Simulation summary

HSE06 run on Sr2AlO4 (I4/mmm), (001) surface, 6.2 Å film finished: DOS near E_F (about ±0.2 eV) = 0.665 states/eV per atom
HSE06 run on zinc-blende ZnTe, phosphorus replacing zinc, site fraction 1/16 (remark: doubtful: it includes the strain energy of another functional's geometry) finished: substitution energy = 4.03 eV
r2SCAN run on SnPb2Se2Te (#164), iodine replacing tellurium, site fraction 1/4 finished: cell parameter a = 4.455 angstrom, c-axis lattice parameter = 10.75 angstrom, average bond length at the dopant site (6 nearest neighbors) = 3.369 angstrom, atomic volume change ΔΩ/Ω_0 = 1.099 %
HSE06 run on Al2AuZr2 (#12), palladium replacing gold, Pd doping level: 8.33% finished: DOS near E_F (about ±0.4 eV) = 0.429 states/eV per atom
HSE06 run on PbAgSeF (#129) finished: ΔE_f = -1.10 eV/atom
HSE06 run on ScGaN2 (R-3m), (10-10) surface, 3.6 Å film finished: avg. NN distance r_NN = 1.959 angstrom, geometric slab thickness excluding atomic radii = 2.553 angstrom, minimum interatomic distance = 1.912 angstrom
PET-OMat-S (machine-learned potential) run on Al5Cu2NiRu6 (#99) finished: ΔE_f = -0.32 eV/atom
PBEsol run on In4Sb3Se (#121), bismuth replacing antimony (site 2 of 2), site fraction 1/12 finished: DOS near E_F (about ±0.4 eV) = 0.296 states/eV per atom
PBEsol run on Ag2Pd3Y3 (#193), (10-11) slab, 4.4 Å thick film finished: surface energy γ = 1.21 J/m^2
HSE06 run on RhAu4 (I4/m), (110) surface, 13.5 Å film (remark: doubtful: it includes the strain energy of another functional's geometry) finished: surface energy γ = 1.21 J/m^2
rVV10 run on Pt2MoSiGe2 (#26) (remark: doubtful: it includes the strain energy of another functional's geometry) finished: ΔE_f = -0.33 eV/atom
WC run on Pd2NiAu3Sn6 (C2/m), (110) surface, 8.1 Å film finished: work function Φ = 4.33 eV
LDA run on Ga2Cd3GeO8 (#8), neutral vacancy on the oxygen sublattice (site 5 of 8), 28-site supercell, all Δμ = 0 relative to the elemental phases (remark: doubtful: it includes the strain energy of another functional's geometry) finished: E_form = 3.63 eV
LDA run on MoRb2O2S2 (#15), (001) slab, 8.4 Å thick film finished: E_vac − E_VBM = 5.92 eV
PBEsol+DMFT run on Ni2Si, (100) film, about 8 Å thick, with Co for the outermost Ni finished: computed band gap E_g = 0.00 eV
optB88-vdW run on Pd2Ca5 (#2), zirconium replacing calcium (4-fold site), site fraction 1/20 (remark: doubtful: it includes the strain energy of another functional's geometry) finished: substitution energy = 0.97 eV